Computed values

Task: estimate the r²SCAN+rVV10 result for Mo(110), with half a layer of O in threefold hollows (2×1), after adsorbing 7.2 Cl per nm² (1.12 nm² cell) (remark: a rebuilt layer, which a real surface needn't reach; from a provisional projection).
Answer: ICOHP(Cl-Mo), mean for added Cl bonded to 3 Mo -1.92 eV and mean ICOBI per Cl–Mo bond, added Cl with 3 Mo neighbors 0.29